Computed values

Compound	Symmetry	Theory	Abbe number	Spread of the absorption onset energy E_onset between polarisations [eV]	ε_∞ (IPA)	Maximum theoretical power conversion efficiency (PCE) of a solar absorber layer 500 nm thick [%]	α at λ = 589 nm [per μm]
Pb3(BO3)2	P-1, triclinic	r²SCAN with independent particles and HSE06's gap	17.2	0.46	4.23	1.7	0.00